First-principles data

According to DFT (r2SCAN), EuIr4In2Ge4 (space group I-42m) has a mass per unit volume of 11.40 g/cm³, an energy above the lowest-energy combination of other phases of -43 meV per atom and a cohesive energy Ec of 5.20 eV atom⁻¹.
At the DFT (r2SCAN) level, RbAg₂Sc₃Te₆ (space group #12) shows a cell volume per atom of 31.6 Å³/atom.
At the DFT (r2SCAN) level, the (1-11) surface of LiAg₃O₄ (space group #2) shows a γ_surf of 0.70 J/m^2.
At the perturbation theory (r2SCAN) level, rucklidgeite (PbBi₂Te₄) (temperature: 600, bands: hse06, carriers: holes, doping: 19) shows an ε_inf specified in the AMSET settings of 24.6.
According to harmonic phonons in HSE06 (as a correction to r2SCAN's, with PBEsol+U's Born charges), NiWO4 (space group P2/c) has an average phonon frequency (HSE06) of 396 1/cm, a harmonic ZPVE at the HSE06 level of 73.6 meV per atom, a lowest phonon frequency at cell-doubling wavevectors (HSE06, negative if imaginary) of 42 1/cm, a maximum phonon frequency (HSE06) of 928 1/cm, a one-dimensional root-mean-square displacement of oxygen at 0 K (HSE06) of 0.0523 Å and an O mean force constant ⟨F⟩ from HSE06 of 271 N/m.
According to PBEsol, with HSE06's band energies, Cd2SiS4 (space group I-4) (carriers: both) (remark: not converged) has a c-axis hole mobility (tetragonal, trigonal or hexagonal crystal) of 0.0 cm²/(V s).
At the hybrid DFT (HSE06) level, Mg2BPN4 (space group Pmn21) shows a cell volume per atom of 9.3 Å³/atom.
At the strained cells' levels (r2SCAN, without spin-orbit coupling) level, Cd₂Sn₂SbP₃ (space group #5) shows a deformation potential constant for holes of 1.4 eV.
At the DFT (r2SCAN) level, the (102) surface of Cu3AsSe4 (space group I-42m) shows a γ_surf of 0.29 J/m^2.
At the hybrid DFT (HSE06) level, Sm₂Bi₂Ti₃O₁₂ (space group #139) (remark: 4f levels left out) shows a theoretical band gap of 3.66 eV.
According to DFT (r2SCAN), ZnSc₆S₄ (space group #63) has a bulk modulus K of 94 GPa.
At the r2SCAN+DMFT at 600 K with a fixed double counting, paramagnetic, from the conductivity under 0.5 eV level, DyFe₅B₂ (space group #71) shows a ħω_p (DMFT, σ(ω) integrated from 0 to 0.5 eV) of 4.70 eV.
According to r2SCAN+U, delafossite CuFeO₂ has a mean free path at which the normalized cumulative κph reaches 0.5 at 300 K in r²SCAN+U BTE calculations of 80.0 nm and a four-phonon contribution to the total scattering rate of heat-carrying phonons at 300 K (BTE, r2SCAN+U) of 20.0 %.
At the r2SCAN+U level, Cr₂TeO₆ (space group #136) shows a largest site-resolved magnetic moment of 2.40 μ_B, a magnetic polarization J of 0.00 T and an energetic preference for ferromagnetism over the lowest-lying alternative ordering of -25 meV per magnetic atom. In the lab, it shows an ordered moment of 2.45 μB (for Cr, 4.2 K).
At the hybrid DFT (HSE06) level, RaCu2O2 (space group I41/amd) shows a κph at 300 K along the most thermally conductive direction, from the BTE at the HSE06 level of 3.55 W/m-K.
According to the Boltzmann equation for a metal (on r2SCAN's electron-phonon coupling, with PBEsol's spin-orbit correction), Th5As4Te (space group C2/m) has an electron mean free path λ at 300 K (r2SCAN, with any SOC correction) of 5.5 nm, a ρph(300 K) of 33.23 μΩ·cm, a r2SCAN resistivity of a square wire of width 8 nm at 300 K, including any spin-orbit correction of 48.7 μΩ·cm, an electron transport relaxation time τtr at 300 K (Drude model, r2SCAN, incl. any SOC correction) of 9.2 fs, a resistivity anisotropy ρ_max/ρ_min (r2SCAN, with any spin-orbit correction) of 1.20 and a minimum over directions of the phonon-limited resistivity ρ at 300 K (r2SCAN, with SOC correction if any) of 30.88 μΩ·cm.
According to G0W0 from r2SCAN, Ti₂Ta₃B₆ (space group #65) has a G0W0 quasiparticle lifetime of electrons 2 eV above the Fermi level of 13.1 fs, an inelastic mean free path of electrons at 2 eV from one-shot GW of 6.4 nm, an inelastic mean free path of electrons at 5 eV from one-shot GW of 1.0 nm, a G0W0 hole lifetime at 2 eV of 11.0 fs and a hole λ_inel (2 eV, G₀W₀) of 3.4 nm.
According to DFT (r2SCAN), the (310) surface of Mg₂In₇ (space group #12) has a work function Φ of 3.83 eV.
According to DFT (r2SCAN), the (102) surface of ZnIn₂SnSb₄ (space group #121) has a γ_surf of 0.50 J/m^2.
According to r2SCAN+rVV10, InAsSe (space group #62) has a cutoff MFP giving half of the total lattice thermal conductivity at 300 K by the BTE with the r2SCAN meta-GGA of 48.1 nm and a proportion of heat-carrying phonon scattering due to four-phonon interactions in an r2SCAN BTE calculation at 300 K of 10.2 %.
At the hybrid DFT (HSE06) level, AgTa₃O₈ (space group #72) shows a cell volume per atom of 11.1 Å³/atom.
At the DFT (r2SCAN) level, Y₂O₂(O₂) (space group #12) shows a G-modulus of 48 GPa and a Young's modulus E of 131 GPa.
According to DFT (r2SCAN), scheelite-type EuMoO₄ has a formation energy per atom of -2.77 eV atom⁻¹.
At the ensemble Monte Carlo (on r2SCAN's valleys corrected by HSE06) level, Zn₂AuAlS₄ (space group #121) shows a relative decrease in electron velocity between the peak-velocity field and twice that field of 32 %, a maximum electron drift velocity of 1.76 10⁷ cm/s, an average electron velocity over the first 50 nm at 100 kV/cm of 1.99 10⁷ cm/s and an electron drift velocity at 100 kV/cm of 1.63 10⁷ cm/s.